r²SCAN run on La-Au-Zn-Ga compound La2Au4Zn3Ga in P-4m2, tetragonal finished: ρλ along the worst axis = 28.3 ×10⁻¹⁶ Ω m²
r²SCAN+rVV10 run on calcium rhodium antimonide (Ca6RhSb2) in P-62m, hexagonal finished: ρλ along the worst axis = 169 ×10⁻¹⁶ Ω m², transport spin polarisation = -31 %
r²SCAN run on hafnium cobalt silicide (HfCo3Si2) in P6/mmm, hexagonal finished: ρλ along the worst axis = 26.8 ×10⁻¹⁶ Ω m²
r²SCAN run on Ti-Mn-Cu-In compound TiMnCu4In2 in P4/mmm, tetragonal finished: ρλ along the worst axis = 17.3 ×10⁻¹⁶ Ω m², transport spin polarisation = -2 %
r²SCAN run on scandium hafnium nitride (ScHf6N) in C2/c, monoclinic finished: ρλ along the worst axis = 37.7 ×10⁻¹⁶ Ω m²
r²SCAN run on Dy-Pd-Cd compound Dy2Pd2Cd in P4/mbm, tetragonal finished: ρλ along the worst axis = 16.4 ×10⁻¹⁶ Ω m²
r²SCAN run on La2Ir4As3P in P-4m2, tetragonal finished: ρλ along the worst axis = 39.4 ×10⁻¹⁶ Ω m²
r²SCAN run on calcium platinum germanide (CaPt2Ge2) in P4/nmm, tetragonal finished: ρλ along the worst axis = 94.4 ×10⁻¹⁶ Ω m²
r²SCAN run on La-Rh-Au-Zn compound La2RhAu3Zn4 in P-4m2, tetragonal finished: ρλ along the worst axis = 21.2 ×10⁻¹⁶ Ω m²
r²SCAN+rVV10 run on Ba2AgGaN in P21/m finished: ρλ along the worst axis = 75.9 ×10⁻¹⁶ Ω m²
r²SCAN run on Mg-Ni-In compound MgNiIn4 in Cmcm, orthorhombic finished: ρλ along the worst axis = 22.0 ×10⁻¹⁶ Ω m²
r²SCAN run on Fe-Ni-Pd compound FeNi6Pd in P-6m2, hexagonal finished: ρλ along the worst axis = 8.77 ×10⁻¹⁶ Ω m², transport spin polarisation = 58 %
r²SCAN run on zirconium iridium platinum silicide (Zr2IrPt3Si4) in P-4m2, tetragonal finished: ρλ along the worst axis = 74.7 ×10⁻¹⁶ Ω m²
r²SCAN run on calcium nickel platinum boride (Ca3Ni6PtB2) in R-3m, rhombohedral finished: ρλ along the worst axis = 55.3 ×10⁻¹⁶ Ω m²
r²SCAN run on titanium tungsten phosphide (TiW3P4) in Pm, monoclinic finished: ρλ along the worst axis = 23.7 ×10⁻¹⁶ Ω m²
r²SCAN run on Cu-In-Ga compound Cu2InGa3 in P-4m2, tetragonal finished: ρλ along the worst axis = 9.36 ×10⁻¹⁶ Ω m²
r²SCAN run on Ag-Au-Al compound Ag4Au5Al in P4/mmm, tetragonal finished: ρλ along the worst axis = 14.8 ×10⁻¹⁶ Ω m²
r²SCAN run on yttrium rhodium copper silicide (Y2Rh5CuSi2) in P4/mbm, tetragonal finished: ρλ along the worst axis = 31.3 ×10⁻¹⁶ Ω m²
r²SCAN+rVV10 run on AgIn4SbSe8 in R3m, rhombohedral finished: ρλ along the worst axis = 308 ×10⁻¹⁶ Ω m²
r²SCAN run on Hf2NbZn in P4/mmm finished: ρλ along the worst axis = 16.3 ×10⁻¹⁶ Ω m²
r²SCAN run on CrMnB4 in Immm finished: ρλ along the worst axis = 16.4 ×10⁻¹⁶ Ω m²
r²SCAN run on titanium iron silicide (TiFe4Si2) in P4_2/mnm, tetragonal finished: ρλ along the worst axis = 26.5 ×10⁻¹⁶ Ω m², transport spin polarisation = 35 %
r²SCAN run on Sr2MnPd4As3 in P-4m2 finished: ρλ along the worst axis = 35.6 ×10⁻¹⁶ Ω m²
r²SCAN run on strontium gold antimonide (Sr2Au15Sb2) in R-3m, rhombohedral finished: ρλ along the worst axis = 28.8 ×10⁻¹⁶ Ω m²